tetragonal HfZr12Zn3 (P4/mmm), neutral zirconium vacancy (site 2 of 5), 32-atom cell
functional: DFT (r2SCAN)
mean outward displacement of first-shell atoms from the defect site: -0.077 Å
largest displacement of a host atom: 0.162 Å

rhombohedral Cd4Zn3S6Se (R3m), neutral cadmium vacancy (site 2 of 4), 42-atom cell
functional: DFT (r2SCAN)
mean outward displacement of first-shell atoms from the defect site: -0.186 Å
largest displacement of a host atom: 0.193 Å